Simulation summary

Within transition-state theory on r²SCAN+rVV10, the reaction B-O-H* + TiCl4 → B-O-TiCl3* + HCl (next cycle's ligand exchange; following O-H* + BCl3 → O-BCl2* + HCl and then O-BCl2* + H2O → O-BCl(OH)* + HCl and then O-BCl(OH)* + H2O → O-B(OH)2* + HCl; the grafted B is bonded to one O of the surface) on OH-terminated α-cristobalite SiO₂(101) with 4.9 OH nm⁻² as single silanols (cell area 1.63 nm²) (remark: this method missed its lab check on barriers) is found to have a log10 of the pseudo-first-order rate constant (s⁻¹) for reaction of a free site with the gas at 1 Torr and 100 °C of -0.5, a log10 of the pseudo-first-order rate constant (s⁻¹) for reaction of a free site with the gas at 1 Torr and 200 °C of -0.3, a log10 of the pseudo-first-order rate constant (s⁻¹) for reaction of a free site with the gas at 1 Torr and 300 °C of -0.1, a log10 of the pseudo-first-order rate constant (s⁻¹) for reaction of a free site with the gas at 1 Torr and 400 °C of 0.1, a lg(k/s⁻¹) for passage over the barrier from the adsorbed state at 100 °C of 3.4 and a lg(k/s⁻¹) for passage over the barrier from the adsorbed state at 200 °C of 5.5.
The etch step (*Ge)2(*GeH)GeCl + HCl(g) → (*Ge)(*GeH)GeCl2 + *GeH (HCl breaking the Ge-Ge back bond) on germanium (100) surface in the 2×1 reconstruction with one hydrogen atom at each end of every dimer (cell area 1.28 nm²) was studied in transition-state theory on HSE06-D3(BJ)//r²SCAN+rVV10 with a ωB97M-V cluster correction (remark: r2SCAN+rVV10 missed its lab check on barriers), where its log₁₀[r(1 Torr, 25 °C)/s⁻¹] for reaction from the gas phase (r per free site) equals -21.4, its log₁₀[r(1 Torr, 250 °C)/s⁻¹] for reaction from the gas phase (r per free site) equals -11.0, its log₁₀[r(1 Torr, 600 °C)/s⁻¹] for reaction from the gas phase (r per free site) equals -5.3, its log10 of the rate constant in s⁻¹ for passage from the adsorbed state through the TS at 25 °C equals -16.1, its log10 of the rate constant in s⁻¹ for passage from the adsorbed state through the TS at 250 °C equals -3.9 and its log10 of the rate constant in s⁻¹ for passage from the adsorbed state through the TS at 600 °C equals 2.6.
The etch step (*Si)2(*SiH)Si• + CH2F2(g) → (*Si)2(*SiH)SiF + CH2F(g) (the dangling bond taking F from CH2F2) on silicon (100) surface in the 2×1 reconstruction with one hydrogen atom at each end of every dimer (cell area 1.18 nm²) was studied in transition-state theory on HSE06-D3(BJ)//r²SCAN+rVV10 (remark: this method missed its lab check on barriers; semilocal DFT tends to lower or remove radicals' barriers), where its log₁₀[r(1 Torr, 25 °C)/s⁻¹] for reaction from the gas phase (r per free site) equals -15.1, its log₁₀[r(1 Torr, 250 °C)/s⁻¹] for reaction from the gas phase (r per free site) equals -7.4, its log₁₀[r(1 Torr, 600 °C)/s⁻¹] for reaction from the gas phase (r per free site) equals -3.0, its log10 of the rate constant in s⁻¹ for passage from the adsorbed state through the TS at 25 °C equals -7.3 and its log10 of the rate constant in s⁻¹ for passage from the adsorbed state through the TS at 250 °C equals 1.2.